Computed values

triclinic Ba3SrHf2Se4S4 [P1, No. 1] | PBEsol (remark: doubtful) | hole mass (harmonic mean over directions): 1.094 m_e
monoclinic NaLiK2S2 [C2, No. 5] | PBEsol+D3(BJ) | hole mass (harmonic mean over directions): 0.934 m_e
cubic K2SnWO6 [Fm-3m, No. 225] | r2SCAN (remark: doubtful) | hole mass (harmonic mean over directions): 1.424 m_e
orthorhombic In3Ga2PAs4 [Imm2, No. 44] | r2SCAN | hole mass (harmonic mean over directions): 0.080 m_e
K2CdZnF6 [Fm-3m] | PBEsol (remark: doubtful) | hole mass (harmonic mean over directions): 1.023 m_e
rhombohedral ScAuO2 [R-3m, No. 166] | PBEsol | hole mass (harmonic mean over directions): 0.349 m_e | shear modulus (Hill average): 43.34 GPa | Young's modulus (Hill average): 118.6 GPa | elastic constant C11: 209.4 GPa | elastic constant C12: 76.37 GPa
cubic LiTaIrGa [F-43m, No. 216] | PBEsol | hole mass (harmonic mean over directions): 0.294 m_e | shear modulus (Hill average): 92.61 GPa | Young's modulus (Hill average): 239.9 GPa | elastic constant C11: 262.4 GPa | elastic constant C12: 161.4 GPa
MgZn5O6 [P31m] | PBEsol | hole mass (harmonic mean over directions): 0.595 m_e | shear modulus (Hill average): 40.91 GPa | Young's modulus (Hill average): 111.8 GPa | elastic constant C11: 198.9 GPa | elastic constant C12: 119.2 GPa
orthorhombic CsKS2 [Imm2, No. 44] | r2SCAN (remark: doubtful: two programs disagree under PBEsol) | hole mass (harmonic mean over directions): 2.485 m_e
Ti3SeO5 [P31m] | rVV10 | hole mass (harmonic mean over directions): 1.557 m_e
monoclinic Zn5HgO6 [C2/m, No. 12] | r2SCAN+D3(BJ)-ATM (remark: doubtful: the gap is so narrow that the bands may be inverted) | hole mass (harmonic mean over directions): 0.995 m_e
tetragonal Li2CdPbO4 [I-42m, No. 121] | r2SCAN (remark: doubtful: it relaxed to a cell whose proportions differ from the given one's by over 8%) | hole mass (harmonic mean over directions): 2.615 m_e
monoclinic Ca4Sn2SeS7 [Pm, No. 6] | r2SCAN | hole mass (harmonic mean over directions): 1.037 m_e | highest zone-centre vibration of the computed cell: 329.1 cm⁻¹ | energy of mixing from Ca2SnS4 and Ca2SnSe4 in the Pbam structure: -4.176 meV/atom
RbSrSb [P4/nmm] | r2SCAN | hole mass (harmonic mean over directions): 1.022 m_e
cubic CdHe2TiF6 [Fm-3m, No. 225] | r2SCAN (remark: doubtful) | hole mass (harmonic mean over directions): 1.084 m_e
tetragonal Y2ZnGeN4 [I-4, No. 82] | TASK (remark: doubtful) | hole mass (harmonic mean over directions): 2.335 m_e
rhombohedral HgBe4Se2Te3 [R3m, No. 160] | r2SCAN | hole mass (harmonic mean over directions): 0.359 m_e
orthorhombic MgZn2Se3 [Pmn2_1, No. 31] | HLE17 | hole mass (harmonic mean over directions): 0.469 m_e
triclinic Cu2GaAlOSe3 [P1, No. 1] | r2SCAN+D3(BJ)-ATM (remark: doubtful) | hole mass (harmonic mean over directions): 0.499 m_e
monoclinic Ag2B2TeS2Se [C2, No. 5] | PBEsol | hole mass (harmonic mean over directions): 0.462 m_e | shear modulus (Hill average): 27.97 GPa | Young's modulus (Hill average): 75.14 GPa | highest zone-centre vibration of the computed cell: 670.3 cm⁻¹ | Poisson's ratio (Hill average): 0.343 | longitudinal speed of sound in a polycrystal: 4.457 km/s
monoclinic Ba4RhAsBr2 [P2/m, No. 10] | WC (remark: doubtful) | hole mass (harmonic mean over directions): 0.955 m_e
rhombohedral Te2As2S [R-3m, No. 166] | rVV10 (remark: doubtful) | hole mass (harmonic mean over directions): 0.275 m_e
monoclinic N4S5 [P2_1, No. 4] | TASK (remark: doubtful) | hole mass (harmonic mean over directions): 2.437 m_e
tetragonal Ba2ScO3F [P4/nmm, No. 129] | PBEsol | hole mass (harmonic mean over directions): 2.149 m_e | shear modulus (Hill average): 43.07 GPa | Young's modulus (Hill average): 111.9 GPa | elastic constant C11: 163.5 GPa | elastic constant C12: 65.43 GPa
orthorhombic Ca2CdO3 [Immm, No. 71] | r2SCAN (remark: doubtful) | hole mass (harmonic mean over directions): 1.173 m_e
Sn3SiO8 [R-3] | LAK | hole mass (harmonic mean over directions): 2.201 m_e
orthorhombic CsTlSnCl5Br [Imm2, No. 44] | LDA (remark: doubtful) | hole mass (harmonic mean over directions): 1.004 m_e
triclinic Rb2Na2ZrS3Se [P1, No. 1] | SG4 (remark: doubtful) | hole mass (harmonic mean over directions): 3.312 m_e
GaAlB2N4 [Pm] | PBEsol | hole mass (harmonic mean over directions): 0.761 m_e | shear modulus (Hill average): 173.8 GPa | Young's modulus (Hill average): 427.6 GPa | Poisson's ratio (Hill average): 0.230 | Vickers hardness (empirical estimate): 26.25 GPa
tetragonal LuAgOSe [P4/nmm, No. 129] | r2SCAN | hole mass (harmonic mean over directions): 0.601 m_e
SrPdO3 [P6322] | r2SCAN | hole mass (harmonic mean over directions): 2.617 m_e
rhombohedral Sr2PdSe [R-3m, No. 166] | LMBJ (remark: doubtful) | hole mass (harmonic mean over directions): 1.680 m_e